RPBE//rev-vdW-DF2 gives the reaction hfac* + NH3* → Hhfac* + NH2* on Rh(111) (Hhfac: hexafluoroacetylacetone (enol), hfac: hexafluoroacetylacetonate) (remark: a lower minimum lies just before the saddle) an activation energy relative to the separately adsorbed reactants of 0.89 eV.
optB88-vdW//rev-vdW-DF2 predicts that the reaction Ru(EtCp)(dmpd)* + H* → Ru(dmpd)* + EtCpH* on Ru(10-15) (EtCpH: 1-ethylcyclopentadiene, dmpd: 2,4-dimethylpentadienyl) (remark: the same calculation in rev-vdW-DF2 missed its lab check; the path may rise further; the barrier may be far too high, as the path may not begin at the reactant's lowest pose; only an estimate, as no saddle converged) has an activation energy relative to the separately adsorbed reactants of 1.83 eV.
optB88-vdW//rev-vdW-DF2 predicts that the reaction Ir(MeCp)(chd)* + O* → Ir(MeCp)* + cyclo[CH(O)CHCH2CH2CHCH]* on Ir(111) precovered with 7.4 O per nm² (1.61 nm² cell, chd: 1,3-cyclohexadiene) (remark: the same calculation in rev-vdW-DF2 missed its lab check on clean surfaces' barriers; an adsorbed state may be short-lived; the path may rise further; only an estimate, as no saddle converged) has an activation energy relative to the separately adsorbed reactants of 1.32 eV.
optB88-vdW//rev-vdW-DF2 predicts that the step W(OH)* + H* ⟶ H2O* + W* on the W(110) slab (remark: the same calculation in rev-vdW-DF2 missed its lab check; the saddle is only one stage's, and another may be higher; DFT didn't follow the whole path) has an activation energy relative to the separately adsorbed reactants of 1.90 eV.
optB88-vdW//rev-vdW-DF2 gives the reaction of Cu(acac)2* with H* to form Cu(acac)* and Hacac* on the Cu(111) surface (Hacac: acetylacetone (enol), acac: acetylacetonate) (remark: the same calculation in rev-vdW-DF2 missed its lab check; the saddle is only one stage's, and another may be higher; DFT didn't follow the whole path) an activation energy relative to the separately adsorbed reactants of 0.69 eV.
r²SCAN+rVV10//rev-vdW-DF2 predicts that the surface reaction TaF5(ads) + AlI2(ads) → TaF4(ads) + AlFI2(ads) on Al-terminated Al3Ta(110) (remark: the same calculation in rev-vdW-DF2 missed its lab check) has an activation energy relative to the separately adsorbed reactants of 0.12 eV.
rev-vdW-DF2 predicts that the reaction Si3H8* + F* → SiH3SiH2SiH2* + HF* on Si-terminated NbSi2(10-12) (remark: this method missed its lab check; a lower path, on which other bonds change too, may exist; only an estimate, as no saddle converged) has an activation energy relative to the separately adsorbed reactants of 1.67 eV.
r²SCAN+rVV10//rev-vdW-DF2 gives the reaction Mo(N(CH3)2)2* + H* → Mo(N(CH3)2)* + HN(CH3)2* on Si-terminated Mo5Si3(110) (remark: the same calculation in rev-vdW-DF2 missed its lab check; the saddle is only one stage's, and another may be higher; DFT didn't follow the whole path) an activation energy relative to the separately adsorbed reactants of 1.17 eV.